PET-OMat-S (machine-learned potential) predicts that a (111)-oriented surface of yttrium boride (YB6) in Pm-3m, No. 221 (4.7 Å slab) has an E_surf of 1.49 J m⁻².

r²SCAN+rVV10 predicts that a zinc-blende BP(110) slab (11.3 Å slab) has an E_surf of 2.33 J m⁻².

DFT (r2SCAN) gives the (110) surface of RuIr in P4/mmm (11.4 Å film) (remark: doubtful: it includes the strain energy of another functional's geometry) an E_surf of 3.33 J m⁻².

PET-OMAD-S (machine-learned potential) gives a (100)-oriented surface of yttrium scandium indium nitride (YSc2InN4) in I-4m2, No. 119 (7.0 Å slab) an E_surf of 1.05 J m⁻².

DFT (r2SCAN) predicts that a ZnBeSTe(11-20) slab in R3m, No. 160 (7.8 Å slab) (remark: doubtful: it includes the strain energy of another functional's geometry) has an E_surf of 0.04 J m⁻².

SCAN predicts that the (11-20) surface of Hg3S2Te in P3m1 (8.8 Å film) (remark: doubtful: it includes the strain energy of another functional's geometry) has an E_surf of 0.10 J m⁻².

rev-vdW-DF2 predicts that a Nb(111) slab (5.6 Å slab) (remark: doubtful: it includes the strain energy of another functional's geometry) has an E_surf of 2.63 J m⁻². Experiment gives Nb (Im-3m) a mean surface energy of 2.1 J/m² (high temperature, near melting point).

DFT (PBEsol) gives the (010) surface of SnSi3CGe3 in Cm (5.8 Å film) an E_surf of 1.08 J m⁻².

revPBE predicts that a CuPt-ordered InP0.5As0.5(11-20) slab (4.2 Å slab) (remark: doubtful: it includes the strain energy of another functional's geometry) has an E_surf of 0.32 J m⁻².

WC gives an intermetallic ZrTaMo(010) slab in Cmmm, No. 65 (6.9 Å slab) (remark: doubtful: it includes the strain energy of another functional's geometry) an E_surf of 2.01 J m⁻².

rSCAN predicts that an AuAgSSe(11-20) slab in R3m, No. 160 (4.0 Å slab) (remark: doubtful: it includes the strain energy of another functional's geometry) has an E_surf of 0.13 J m⁻².

MACE-MPA-0 (machine-learned potential) predicts that a (10-10)-oriented surface of silver lithium chloride (AgLiCl2) in R-3m, No. 166 (5.4 Å slab) has an E_surf of 0.16 J m⁻².

DFT (PBE) gives a (11-20)-oriented surface of potassium yttrium sulfide (KYS2) in R-3m, No. 166 (8.1 Å slab) an E_surf of 0.62 J m⁻².

SevenNet-0 (machine-learned potential) gives a wolframite WNiO4(001) slab (9.9 Å slab) an E_surf of 1.04 J m⁻².

PET-OMat-S (machine-learned potential) predicts that a Mg3Se2S(010) slab in Cmc21, No. 36 (10.8 Å slab) has an E_surf of 0.44 J m⁻².

PET-OMat-S (machine-learned potential) predicts that a (100)-oriented surface of titanium vanadium oxide (TiVO4) in Cmmm, No. 65 (6.4 Å slab) has an E_surf of 0.25 J m⁻².

MACE-MPA-0 (machine-learned potential) predicts that an intermetallic AuCuSn2(010) slab in Imm2, No. 44 (10.7 Å slab) has an E_surf of 0.76 J m⁻².

revPBE+D3(BJ) gives a Bi2O2Se(101) slab in I4/mmm, No. 139 (7.4 Å slab) (remark: doubtful: it includes the strain energy of another functional's geometry) an E_surf of 1.03 J m⁻².

DFT (r2SCAN) predicts that an intermetallic SrHf5(110) slab in P2/m, No. 10 (8.3 Å slab) has an E_surf of 1.23 J m⁻².

DFT (PBE) predicts that a (10-10)-oriented surface of titanium aluminum carbide (TiAlC2) in R-3m, No. 166 (4.4 Å slab) has an E_surf of 2.28 J m⁻².

vdW-DF-cx gives an ordered Ge0.5Si0.5O2(001) slab in P21/c, No. 14 (4.7 Å slab) (remark: doubtful: it includes the strain energy of another functional's geometry) an E_surf of 1.30 J m⁻².

PET-OMat-S (machine-learned potential) gives a (010)-oriented surface of hafnium titanium vanadium nitride (HfTiVN3) in Imm2, No. 44 (4.4 Å slab) an E_surf of 1.14 J m⁻².

PBE+D3(BJ) gives an ordered Cs0.5K0.5Br(11-20) slab in R-3m, No. 166 (5.0 Å slab) (remark: doubtful: it includes the strain energy of another functional's geometry) an E_surf of 0.24 J m⁻².

DFT (r2SCAN) predicts that a (001)-oriented surface of tin germanide (Sn4Ge3) in C2/m, No. 12 (12.3 Å slab) (remark: doubtful: it includes the strain energy of another functional's geometry) has an E_surf of 0.24 J m⁻².

DFT (PBEsol) gives a NiPdGeSi(010) slab in Pmc21, No. 26 (11.8 Å slab) an E_surf of 1.85 J m⁻².

DFT (PBEsol) predicts that a (100)-oriented surface of tantalum niobium vanadium carbide (TaNb3V2C6) in C2/m, No. 12 (13.8 Å slab) has an E_surf of 3.28 J m⁻².

optB88-vdW gives a (110)-oriented surface of cesium scandium gold telluride (CsSc3Au2Te6) in C2/m, No. 12 (12.0 Å slab) (remark: doubtful: it includes the strain energy of another functional's geometry) an E_surf of 0.43 J m⁻².

DFT (PBEsol) gives a B2NP(11-20) slab in P3m1, No. 156 (8.6 Å slab) an E_surf of 0.05 J m⁻².

r²SCAN+rVV10 gives a trigonal Te(0001) slab in P3121, No. 152 (13.9 Å slab) (remark: doubtful: it includes the strain energy of another functional's geometry) an E_surf of 0.63 J m⁻².

DFT (LDA) predicts that a zinc-blende AlP(110) slab in F-43m, No. 216 (5.8 Å slab) (remark: doubtful: it includes the strain energy of another functional's geometry) has an E_surf of 1.17 J m⁻².

MACE-MPA-0 (machine-learned potential) gives an intermetallic ScNbGa2(110) slab in P4/mmm, No. 123 (10.2 Å slab) an E_surf of 1.29 J m⁻².

PBEsol+D3 gives a ZnMgNF(11-20) slab in P-6m2, No. 187 (3.5 Å slab) (remark: doubtful: it includes the strain energy of another functional's geometry) an E_surf of 0.71 J m⁻².